Computed values

Crystal, Space group, System, Method, Remark, Result
TiC, Fm-3m, "dissolved Bi, rich limits set by the pure elements or spontaneous vacancies, ignoring other compounds", optB86b-vdW on r2SCAN geometries, the same calculation in r2SCAN missed its lab check, "equilibrium activation energy Q for diffusion via C vacancies in the Ti-rich limit, measured from its lowest-energy site 2.99 eV; equilibrium activation energy Q for diffusion via C vacancies in the C-rich limit, measured from its lowest-energy site 4.20 eV"
MoC, No. 187, "Ag impurity, rich limits from the elemental reference phases or the onset of spontaneous vacancy formation, neglecting secondary compound phases", r²SCAN, this method missed its lab check; this route is in doubt, "equilibrium activation energy Q for diffusion via C vacancies in the Mo-rich limit, measured from its lowest-energy site 7.16 eV; equilibrium activation energy Q for diffusion via C vacancies in the C-rich limit, measured from its lowest-energy site 8.45 eV"
HfC, No. 225, "Ni impurity, rich limits from the elemental reference phases or the onset of spontaneous vacancy formation, neglecting secondary compound phases", optB86b-vdW on r2SCAN geometries, the same calculation in r2SCAN missed its lab check, "equilibrium activation energy Q for diffusion via C vacancies in the Hf-rich limit, measured from its lowest-energy site 2.97 eV; equilibrium activation energy Q for diffusion via C vacancies in the C-rich limit, measured from its lowest-energy site 4.39 eV"
ZrC, Fm-3m, "dissolved Sb, rich limits set by the pure elements or spontaneous vacancies, ignoring other compounds", optB86b-vdW on r2SCAN geometries, the same calculation in r2SCAN missed its lab check, "equilibrium activation energy Q for diffusion via C vacancies in the Zr-rich limit, measured from its lowest-energy site 3.26 eV; equilibrium activation energy Q for diffusion via C vacancies in the C-rich limit, measured from its lowest-energy site 4.94 eV"